Q: What does r2SCAN give for LaAgTa2O7 (I-4m2)?
A: The volume is 14.8 Å³/atom.

Task: estimate the r2SCAN result for CoMnSSe (No. 160).
Answer: density of states within about 0.4 eV of the Fermi level 0.408 states/eV per atom, spin polarisation near the Fermi level 10.84 % and largest spin moment on one atom 3.911 μB

Task: estimate the PBEsol result for InBN2 (No. 31).
Answer: volume 9.8 Å³/atom

Task: estimate the LAK result for TiMoAl (F-43m).
Answer: calculated band gap 0.00 eV

Q: What does LAK give for Mo4Se5S3 (No. 8) (under uniaxial strain of -1% in the [010] direction)?
A: The calculated band gap is 1.07 eV.

Q: What does PBEsol give for hexagonal Co2Ge (No. 194) (at a pressure of 20 GPa)?
A: The density of states within about 0.2 eV of the Fermi level is 0.948 states/eV per atom.

Task: estimate the PBEsol result for GePbC2 (R3m).
Answer: formation energy 1.00 eV/atom

Task: estimate the r2SCAN result for Nb3Ti2Si3 (No. 193) (lattice parameters set to Zr3Ti2Si3 values).
Answer: mean distance to the nearest neighbour 2.681 Å and mean distance from the Nb site to its 15 nearest neighbours 3.134 Å

Task: estimate the WC result for half-Heusler VFeSb.
Answer: bulk modulus 171 GPa

Task: estimate the revPBE result for Ti4HgPbC2 (No. 187) (-1% equibiaxial strain in (11-20)).
Answer: density of states within about 0.2 eV of the Fermi level 0.390 states/eV per atom

Task: estimate the PBEsol result for SnSi2 (No. 119).
Answer: elastic Debye temperature 375.9 K

Q: What does PBE give for a two-dimensional (2D) nanosheet of GeSnSSe3 (lattice parameters set to TiSnSSe3 values) (remark: doubtful)?
A: The ionization potential is 5.64 eV.